{"formula": "Al1 Cd2 N4 P1", "sg": "P-42m, No. 111", "xc": "r2SCANh", "calculated band gap Eg [eV]": 1.7}
{"formula": "CdZn3Te4", "sg": "Pm", "xc": "HSEsol", "magnetization M [μB/atom]": 0.0}